DFT results

HSE06+D3 gives ThAl2As2Te2 (P-3m1) a computed minimum direct energy gap of 1.20 eV, a mass per unit volume of 5.59 g/cc and a ΔE vs. competing phases of 282 meV per atom. HSE06 gives Ra5Sc4O11 (Cc) a computed minimum direct energy gap of 3.24 eV. HSE06 predicts that trigonal Na2SnTeO6 (#163) has a computed minimum direct energy gap of 4.35 eV. HSE06 predicts that trigonal ThSnI6 (#163) has a computed minimum direct energy gap of 3.51 eV. r²SCAN predicts that Zn3S2Cl2 (Cm) has a computed minimum direct energy gap of 2.92 eV. HSE06 predicts that Ag2BiSbO6 (R3) has a computed minimum direct energy gap of 0.68 eV. HSE06 predicts that ThTa2O4N2 (C2/m) has a computed minimum direct energy gap of 4.07 eV. HSE06+D3 gives monoclinic Be2Al3As3I4 (#5) a computed minimum direct energy gap of 2.54 eV, a mass per unit volume of 4.39 g/cc and a ΔE vs. competing phases of 32 meV per atom.